Within r2SCAN, Nb₄C₄N (Cm) (remark: doubtful: it includes the strain energy of another functional's geometry) is found to have an energy of mixing from Nb4N5 and Nb4C5 in the I4/m structure of -16.27 meV/atom. Within LDA, Nb₄C₃N₂ (C2/m) (remark: doubtful: it includes the strain energy of another functional's geometry) is found to have an energy of mixing from Nb4N5 and Nb4C5 in the I4/m structure of 15.65 meV/atom.